CsF₂GaO (Pbcm) by DFT-HSE06 → calculated band gap 5.57 eV
AlCuP₄Si₂ (P4̄2m) by DFT-r2SCAN → calculated band gap 0.82 eV
stannite-type CdCu₂GeTe₄ by HSEsol → calculated band gap 0.73 eV
O₄Tl₂W (Fddd) by r²SCAN+rVV10 → calculated band gap 2.92 eV
As₅Ga₁₃O₃₂ (P1̄) by DFT-HSE06 → calculated band gap 3.40 eV
Ag₃NaO₄ (Pm3̄n) by DFT-HSE06 → calculated band gap 0.00 eV
Cu₂HgO₄Si (I4̄2m) by r²SCAN+rVV10 → calculated band gap 0.00 eV
La4Pd2ThTe8 (I-4) by DD-RSH-CAM with spin-orbit coupling → calculated band gap 1.23 eV